1. Ga3B3N5Sb (P3m1): rev-vdW-DF2 density of states within about 0.4 eV of the Fermi level 0.083 states/eV per atom
2. WAl5 (P6_322), under uniaxial strain of +1.6% in the [0001] direction, other dimensions fixed: r2SCAN meta-GGA density of states within about 0.4 eV of the Fermi level 0.173 states/eV per atom, energy relative to the unstrained cell 3.708 meV/atom, uniaxial stress, positive in tension 4.732 GPa
3. Ta2Mo2S5Se3 (Pm), [100], [010] shear strain component = +4.5%: DFT-LDA (remark: doubtful) density of states within about 0.4 eV of the Fermi level 0.468 states/eV per atom
4. NbAl5 (P6322): DFT (PBE) (remark: doubtful) density of states within about 0.4 eV of the Fermi level 0.505 states/eV per atom
5. Ge5Si6C5 (Cm), at 4 GPa: GFN1-xTB (tight binding) density of states within about 0.4 eV of the Fermi level 0.124 states/eV per atom
6. ZrW4Ti3Si8 (Pm): DFT (PBE) density of states within about 0.4 eV of the Fermi level 0.621 states/eV per atom, spin polarisation near the Fermi level -0.11 %, largest spin moment on one atom 0.070 μB
7. W2ReO9 (Cmmm): DFT (PBEsol) density of states within about 0.4 eV of the Fermi level 0.135 states/eV per atom
8. Ti2NbCN2 (Amm2): r²SCAN+rVV10 density of states within about 0.4 eV of the Fermi level 0.367 states/eV per atom
9. Hf2SSeTe2 (Cm), -3% biaxial strain in the (100) plane: DFT-LDA density of states within about 0.4 eV of the Fermi level 0.276 states/eV per atom
10. HfNb2VO8 (Cmmm), [001] axis strained uniaxially by +0.8%: DFT (PBEsol) (remark: doubtful: the average over energy may be far from the value at the Fermi level itself, and can even change the other way) density of states within about 0.4 eV of the Fermi level 0.406 states/eV per atom
11. MoW2S9 (Cmmm), pressure: 1 GPa: DFT (PBEsol) density of states within about 0.4 eV of the Fermi level 0.584 states/eV per atom
12. WTi3O8 (P2/m), +2.25% shear strain between [010] and [001]: DFT (PBEsol) (remark: doubtful) density of states within about 0.4 eV of the Fermi level 0.401 states/eV per atom
13. MnFe2Pd2Ni7 (Pmm2), [010] axis strained uniaxially by -1.6%: DFT (PBE) density of states within about 0.4 eV of the Fermi level 0.832 states/eV per atom, spin polarisation near the Fermi level -44.23 %, largest spin moment on one atom 3.487 μB, energy relative to the unstrained cell 1.444 meV/atom, uniaxial stress, positive in tension -2.291 GPa
14. Ti3O (P312), ε_biax = +2% in the (0001) plane: GFN1-xTB (tight binding) density of states within about 0.4 eV of the Fermi level 2.721 states/eV per atom
15. Ge5Si6 (C2/c), at 6 GPa: DFT (PBE) density of states within about 0.4 eV of the Fermi level 0.386 states/eV per atom
16. Ni8Ge3Si5 (Cm): DFT-LDA density of states within about 0.4 eV of the Fermi level 0.289 states/eV per atom